Computed values

TASK on r2SCAN geometries predicts that Zn<sub>2</sub>SnO<sub>4</sub> (P<sub>4122</sub>) with W replacing 6.25% of the Zn atoms, i.e. 1.5×10²¹ W atoms per cm³ (periodic array of neutral dopants, site beside 6 O, at the undoped r2SCAN lattice, site symmetry 2, no spin-orbit coupling) (remark: not checked against measurements) has an electron Fermi energy referenced to the conduction band edge of 1.247 eV.